aqueous [AuCl3]²⁻, trigonal planar, singlet by ωB97M-V/SMD//B3LYP-D4 with no outer waters => minimum Au–Cl Wiberg bond order 0.26, largest Wiberg index of any bond between gold and chlorine 0.27